Q: What does DFT-r2SCAN give for MgZn5Ti12O30 (space group P1)?
A: The formation energy per atom is -2.95 eV atom⁻¹.